WC run on InAlP2 (No. 166) finished: density of states within about 0.2 eV of the Fermi level = 0.474 states/eV per atom, mean Fermi velocity = 5.774 10⁵ m/s
GGA-PBE run on AuGa2 (Fm-3m), +3% uniaxial strain along [001], other dimensions held finished: density of states within about 0.2 eV of the Fermi level = 0.339 states/eV per atom, mean Fermi velocity = 10.94 10⁵ m/s, energy relative to the unstrained cell = 3.242 meV/atom, uniaxial stress, positive in tension = 2.280 GPa